| Compound | Functional | Remark | Result |
|---|---|---|---|
| Ag(111) on LiCl(001) (rock salt structure) | r²SCAN+rVV10 | - | interfacial separation 3.18 angstrom |
| CeO2 (110) [Fm-3m] covered by YFeO3 (001) [Pnma], fit 2 | r²SCAN+rVV10 | - | separation work 1.70 J/m2; shortest film–substrate distance 2.32 angstrom; interface dipole potential 1.55 eV |
| P6/mmm TaB2(10-11) on Fddd RuAl2(111) | r²SCAN+rVV10 | this method failed a lab check: work of separation | separation work 2.53 J/m2 |
| Fm-3m GeTe(100) on Fm-3m NaBr(100) | r²SCAN+rVV10 | - | separation work 0.374 J/m2; shortest film–substrate distance 3.26 angstrom; interface dipole potential 0.385 eV |